Computed values

bare Ru(0001), surface Ru atom (bonded to 9 Ru, and to N and Ti of the adsorbate; 0.1 Å above the adsorbate-free surface's top heavy atom; one of 2 alike) beside the adsorbed product of the step Ti(NMe2)4 → Ti(NMe2)3* + NMe2*, coverage 0.99 per nm²
functional: r2SCAN ΔSCF on r2SCAN+rVV10 geometries
remark: its lab check passed, but had no case like this; the product may have lower forms
Fermi-referenced Ru 3d5/2 XPS binding energy calibrated to a single measured peak: 279.83 eV
ΔBE(Ru 3d5/2) vs. the substrate peak: -0.17 eV
initial-state Ru 3d5/2 chemical shift referenced to the substrate signal: -0.19 eV
final-state (screening) contribution to the Ru 3d5/2 binding energy shift from the substrate line: 0.02 eV